Task: estimate the PBE result for ullmannite-type PdSbS (space group P2_13).
Answer: theoretical energy band gap 0.0 eV